{"compound": "H₃GaNF₃", "space_group": "C2, no. 5", "system": "Al_Ga center, 1 in 6", "method": "PBEsol", "remark": "doubtful: it relaxed to a cell whose proportions differ from the given one's by over 8%", "substitution energy [eV]": -3.33}